First-principles data

With B2GP-PLYP-D3(BJ)//ωB97X-D3(BJ), we obtain for gaseous V(O)H (name: hydridooxovanadium) (remark: the singlet is spin-contaminated, so the true gap is probably about twice this) an electronic energy of the singlet relative to the triplet of 0.32 eV. Calculations on gaseous WCl3Br (name: bromotrichlorotungsten) with PBE0-D3(BJ)//ωB97X-D3(BJ) (remark: the singlet is spin-contaminated, so the true gap is probably about twice this) yield an electronic energy of the singlet relative to the triplet of 0.33 eV.